{"compound": "zinc-blende ZnPo", "system": "Ga-for-Zn substitution, 1 out of 16", "method": "PET-MAD-S 1.6 (machine-learned potential)", "substitution energy [eV]": 0.20}
{"compound": "Y8CGe3Te4", "space_group": "R-3m", "system": "Sb substituting for Ge, 1 in 6", "method": "rev-vdW-DF2", "remark": "doubtful: it includes the strain energy of another functional's geometry", "substitution energy [eV]": -0.49}
{"compound": "ZnNb4Si", "space_group": "P4/mcc", "system": "In-for-Si substitution, 1 out of 4", "method": "SevenNet-0 (machine-learned potential)", "substitution energy [eV]": 3.57}
{"compound": "PdBe12", "space_group": "I4/mmm", "system": "Cd-for-Pd substitution, 1 out of 4", "method": "r2SCAN+rVV10", "remark": "doubtful: it includes the strain energy of another functional's geometry", "substitution energy [eV]": 3.32}
{"compound": "Zn2HgMg2Se5", "space_group": "I-4m2", "system": "P-for-Se substitution (next to 4 Mg), 1 out of 25", "method": "DFT (PBEsol)", "substitution energy [eV]": 2.83}
{"compound": "Rb2CdGe", "space_group": "Cmcm", "system": "Bi substituting for Ge, 1 in 8", "method": "PET-OMAD-S (machine-learned potential)", "substitution energy [eV]": -0.73}
{"compound": "NaAlSi", "space_group": "P4/nmm", "system": "Ga substituting for Si, 1 in 8", "method": "LAK", "remark": "doubtful: it includes the strain energy of another functional's geometry", "substitution energy [eV]": 0.16}
{"compound": "In6Zr", "space_group": "Fm-3m", "system": "Ag-for-In substitution, 1 out of 24", "method": "MS-B86bl", "remark": "doubtful: it includes the strain energy of another functional's geometry", "substitution energy [eV]": -0.38}